Simulation summary

crystal  space group  system  method  remark  E_form [eV atom⁻¹]
YAuGe  #186  -  GGA-PBEsol  doubtful: it includes the strain energy of another functional's geometry  -0.90
TaNbTiCN2  #6  1/1 superlattice  TPSS  doubtful: it includes the strain energy of another functional's geometry  -0.91